Computed values

crystal	symmetry	system	functional	remark	result
interstitial H near the interface of SiO2 on Si0.5Ge0.5(001) strained to Si	-	5.6 Å into the amorphous SiO2 from interface 1, bonded to 1 O at charge +1, bonded to 1 Si at charge -1	TASK	one site in one model; its depth differs with its charge; the same calculation in HSE06 missed its lab check	Hubbard U of the defect level, U_eff, with q = 0 as the middle charge state -1.44 eV
Ni₃In₂S₂ shandite	-	r2SCAN-optimized geometry	r2SCAN + spin-orbit coupling + Boltzmann transport with a constant mean free path	the same calculation in r2SCAN missed its lab check; so anisotropic that a polycrystal's value can lie far from the mean	apparent carrier concentration from the magnitude of the mean Hall coefficient at 295 K 18.6 ×10²² cm⁻³; Hall mobility at 295 K normalized to a 1 nm mean free path 0.162 cm² V⁻¹ s⁻¹
Σ11(332)[11̄0] STGB in bcc Mo	-	-	RPBE	not checked against measurements	W_sep 3.97 J m-2
alpha-quartz SiO₂	-	zirconium interstitial migration, path: the lowest for long-range travel along one line, charge +2	PBEsol	the supercell may bias an open shell's anisotropy; not checked against measurements	biaxial strain sensitivity of the activation energy for migration, (001) plane, tension positive -40 meV/%; (∂E_m/∂ε)_min over orientations, uniaxial stress along [100], tension positive -38 meV/%; (∂E_m/∂ε)_max over orientations, uniaxial stress along [100], tension positive 10 meV/%
amorphous Ga-Zn mixed oxide with a molar Ga-to-Zn ratio of 1:2	-	Zn atom (bonded to 4 O; 3.54 Å from the defect) at an O vacancy (charge 0; the missing O was bonded to 2 Ga and 1 Zn; nearest metals Ga at 1.6 Å, Ga at 1.6 Å, Zn at 2.9 Å, Zn at 3.4 Å and Zn at 3.4 Å)	r2SCAN	such values missed their lab check; a learned potential made the glass; includes a lasting rearrangement of the glass	QCC C_Q for Zn-67 36.3 MHz; quadrupolar asymmetry 0.42
reaction of [VO₂(H₂O)₄]⁺ with HF in water to give [VOF(OH)(H₂O)₃]⁺ and H₂O	-	-	ωB97M-V/SMD//B3LYP-D4 with no outer waters	not checked against measurements, and ωB97M-V/SMD's mean absolute error on binding constants is 8.1 log units	log K value for the reaction at 25 °C 4.7; standard Gibbs free energy of reaction at 25 °C -26.7 kJ mol⁻¹
the aqueous cleavage of the Si-N bond of Si(NH2)3-N(SiH3)2 (a cluster model of silicon nitride) by water (helped by ethylenediamine)	-	3 further explicit waters, etchant at 1 mol/L, associative path	ωB97M-V/SMD//B3LYP-D4	this method missed its lab check	ΔG of the product complex vs. separated reactants (25 °C) -3.7 kJ mol⁻¹
Ti(N(CH3)2)2(NH3)Cl2 adsorbed on N/Ti-terminated TiN(100)	-	-	RPBE//rev-vdW-DF2	the same calculation in rev-vdW-DF2 missed its lab check	E_f [Ti(s)/CH₄(g)/NH₃(g)/HCl(g)/H₂(g) references] -0.08 eV
gas-phase reaction ZnMeEt → ZnEt + Me	-	-	CCSD(T)//PBE0-D3(BJ)	the same calculation in ωB97M-V missed its lab check	enthalpy of bond dissociation at 298 K 313.8 kJ mol⁻¹
Ru(0001), with a full layer of H in fcc hollows	-	surface Ru atom (bonded to 2 H and 9 Ru; level with the adsorbate-free surface's top heavy atom; one of 2 alike) beside reacted hexafluorobutadiene (turned into C4HF6 (with H from the slab, on Ru)), coverage 0.99 per nm²	r2SCAN+rVV10	other products may be lower	shortest Ru-H bond distance 1.88 Å; maximum bond distance r_max(Ru–H) 1.90 Å; minimum Ru–Ru bond length 2.57 Å; largest bond length d(Ru–Ru) 2.72 Å
acid dissociation [VOF(OH)₂] ⇌ [VO₂F(OH)]⁻ + H⁺ in water	-	-	r2SCAN-D4/SMD//B3LYP-D4 with 12 explicit outer waters	the same calculation in ωB97M-V/SMD missed its lab check; the method's mean absolute error on like measurements is 2.6 log units; a species often fell apart among outer waters	acid dissociation constant (pKa) at 25 °C 0.1
surface decomposition of SiF₄* to SiF₃* + F* on the Si termination of CoSi₂(111)	-	-	optB88-vdW//rev-vdW-DF2	the same calculation in rev-vdW-DF2 missed its lab check	forward barrier E_a,fwd, referenced to the adsorbed reactant 1.07 eV; apparent activation barrier, referenced to the gas-phase reactant 0.79 eV
tetragonal (P42/nmc) Hf₀.₅Zr₀.₅O₂ co-doped with Gd on 3.12% and Ga on 3.12% of the cation sites, with compensating vacancies on 1.56% of the O sites	-	unstressed, disorder represented by a single Hf₁₅Zr₁₅GdGaO₆₃ quasirandom cell	HSE06	not checked against measurements; the tetragonal cell is distorted, and is tetragonal only on average	mean electronic dielectric constant 4.51
an O vacancy with added NH near the interface of amorphous Al2O3 on amorphous InGaZn4O7	-	0.2 Å into the amorphous Al2O3 from interface 1	HSE06	one site in one model; the passivant doesn't stay bonded at the defect	total spin magnetic moment (q = +2) 0.00 Bohr magnetons
gas-phase ion-pair formation e⁻ + iPrCpH → C7H9⁺ (SMILES C[CH]C1=CC=CC1) + CH3⁻ + e⁻	-	parent molecule: 1-isopropylcyclopentadiene	CCSD(T)//ωB97X-D3(BJ)	not checked against measurements	0 K thermochemical threshold energy 9.50 eV
the gas-phase dissociative electron attachment e⁻ + SnOCl2 → SnCl2⁻ + O	-	-	B2GP-PLYP-D3(BJ)//ωB97X-D3(BJ)	not checked against measurements	0 K thermochemical threshold energy 0.70 eV
TS3 structure on the In–Sb cleavage pathway of InCl₂(H₂O)-SbH₂ (a molecular model of InSb) reacting with HF in water	-	3 further explicit waters, etchant at 1 mol/L, a path on which the metal first binds the new group; at this point: In-Sb breaks	ωB97M-V/SMD//B3LYP-D4	the vibrations don't confirm a saddle	Wiberg bond index of the In–Sb bond to the leaving group 0.10; net atomic charge of the indium centre from intrinsic atomic orbitals 1.34 e; IAO charge q(Sb) of the leaving atom 0.37 e
gas-phase dissociation InCpCl2 → InCl2 + Cp	-	-	PBE0-D3(BJ)//ωB97X-D3(BJ)	not checked against measurements	bond cleavage energy at 0 K 2.13 eV
NiAl	Pm-3m	F migration by the interstitial mechanism	r2SCAN+rVV10 + harmonic transition-state theory on rescaled r2SCAN geometries and vibrations	not checked against measurements; most of the impurity would be trapped at vacancies, so a measured diffusivity would be lower	base-10 logarithm of the diffusivity D (m²/s) at 100 °C -11.7; base-10 logarithm of the diffusivity D (m²/s) at 400 °C -9.7; base-10 logarithm of the diffusivity D (m²/s) at 800 °C -8.7; apparent activation energy of the diffusion coefficient at 400 °C 0.34 eV; base-10 logarithm of the Arrhenius prefactor for diffusion in m²/s at 400 °C -7.1
a 4-atom Al cluster on Si(111), with one H on each top Si atom	-	lowest form found, unreacted with the surface	HSE06+D3(BJ)//r2SCAN+rVV10	the same calculation in r2SCAN+rVV10 missed its lab check; rests on an intact structure that is metastable against reacting with the surface; the program warned about an electronic state; the flat form may be barely stable, or a saddle; the flat form isn't level	binding energy per atom relative to isolated adatoms (positive = bound) 0.86 eV
an O vacancy with added 2 Cl near the interface of amorphous SiO2 on amorphous InGaZnO4 (model 2)	-	0.5 Å into the amorphous InGaZnO4 from interface 1	HSE06	one site in one model; shallow levels aren't counted; includes a wider rearrangement of the stack	Fermi-level-independent charge state in the band gap of amorphous InGaZnO₄ 0.00 e
amorphous SiCN:H with a hydrogen content of 39 at.% (simulation cell Si₃₆N₂₂C₂₈H₅₄)	-	reaction Si-N + H2O → Si-OH + H-N of one molecule with one Si-N bond, attack at Si bearing 1 N and 3 C, one 1.77 Å bond chosen as representative, leaving N attached to 3 Si with its other bonds 113° and 119° from it	transition-state theory on r2SCAN+rVV10	not checked against measurements; the glass is a bond-switching model; may be several orders of magnitude too high; no tunnelling or back reaction	log10 of the rate constant in s⁻¹ from the pre-reaction complex at 25 °C -22.9; log₁₀ k_eff (effective rate per bond in s⁻¹, equilibrium with 1 bar gas, 25 °C) -22.9
amorphous In-Ga mixed oxide with a molar In-to-Ga ratio of 1:1	-	In atom (bonded to 6 O; 3.53 Å from the defect) (the lower in coupling of 2 such) at interstitial H (charge -1; as H on metal; nearest metals Ga at 1.6 Å, In at 1.8 Å, Ga at 3.3 Å, In at 3.3 Å and In at 3.5 Å)	r2SCAN	such values missed their lab check, which had only other elements; a learned potential made the glass; usually not the lowest form at this charge; includes a lasting rearrangement of the glass	nuclear quadrupole interaction constant C_Q(¹¹⁵In) -317 MHz; quadrupolar asymmetry 0.17
SiCl4 adsorbed on GaN(0001), with H on three in four of the top Ga atoms	-	coverage 0.95 per nm², intact	r2SCAN+rVV10	the slab has an unscreened polarization field; at best metastable, as a reacted form is lower in r2SCAN+rVV10; a bond of the surface opens	energy cost of deforming the surface to its adsorbed geometry 0.20 eV; E_def(adsorbate) 0.03 eV; interaction energy between the distorted adsorbate and distorted surface -1.00 eV; adsorption energy contribution from nonlocal vdW correlation -0.44 eV; zero-point energy change upon adsorption (ΔZPE) 0.02 eV; highest adsorbate harmonic frequency 634 cm⁻¹
gaseous Zn(GeH3)Cl⁺	-	doublet, cation of: chloro(germyl)zinc	ωB97X-D3(BJ)	-	d(Zn–Ge) 2.673 Å; d(Zn–Cl) 2.065 Å; bond angle ∠(Cl–Zn–Ge) 180 degrees
cleavage of the Nb–O bond by aqueous F⁻ in the NbO(OH)₂-ONbO(OH)₂ cluster model of Nb₂O₅	-	3 additional explicit waters, etchant concentration 1 mol/L, via initial coordination of the entering group to the metal	LC-ωPBE-D3(BJ)/SMD//B3LYP-D4	this method missed its lab check; the change with temperature is unreliable; the metal has fewer neighbors than in many solids, so may react far more easily than its film; the metal may hold too few waters; ωB97M-V's barriers on metals are below measured ones; forms with a further bridge, which can be much lower, were left out	per-bond log10 TST rate (rate in s⁻¹) for 1 M etchant at T = 80 °C 5.1
TiTaN₂	I4₁/amd, tetragonal	Ru_N, ordered phase of the alloy	optB86b-vdW on r2SCAN geometries	not checked against measurements	E_sol(Ru) vs. bulk Ru and N₂ 7.13 eV
AlMe2Cl adsorbed on bare Si0.5Ge0.5(100), with buckled dimers (p(2×2))	-	coverage 0.82 per nm², reacted: split into AlCH3Cl (on Ge and Si) and CH3 (on Si), 1 Al-C bond opened	HSE06-D3//r2SCAN+rVV10	the same calculation in r2SCAN+rVV10 missed its lab check; one random arrangement of the alloy; counts from the monomer, though the vapour can be largely dimers; other products may be lower	E_ads for reactive adsorption from the gas phase (negative if exothermic) -2.57 eV
O vacancy decorated with 2 H atoms close to the a-Al₂O₃/bixbyite-In₂O₃(001) interface	-	depth into In₂O₃ (bixbyite) from interface 1: 7.3 Å	r2SCAN	one site in one model; shallow levels aren't counted; the passivant doesn't stay bonded at the defect	most stable charge state for E_F at the bixbyite In₂O₃ VBM 4 e; ground-state defect charge q for ε_F at the conduction-band minimum of In₂O₃ (bixbyite) 2 e
SiC	P6₃mc, hexagonal	4H structure, tensile strain applied along [101̄0], other strain components free to relax	r2SCAN	-	min. phonon freq. (15% tensile strain, small-supercell q-points, excl. Γ acoustic modes, imaginary if < 0) 5.68 THz
a-In₂O₃	-	O atom (bonded to 4 In; 3.26 Å from the defect) (the higher in coupling of 2 such) at an O vacancy (charge +2; the missing O was bonded to 4 In; nearest metals In at 2.2 Å, In at 2.5 Å, In at 2.9 Å, In at 3.0 Å and In at 3.6 Å)	HSE06 on r2SCAN geometries	such values missed their lab check; a learned potential made the glass	¹⁷O QCC (C_Q) 3.35 MHz
the reaction Ti(CH3)* + H* → Ti* + CH4* on Al-terminated Al3Ti(110)	-	-	rev-vdW-DF2	this method puts whole depositions too far uphill	energy change of the surface reaction, each species adsorbed on its own 0.11 eV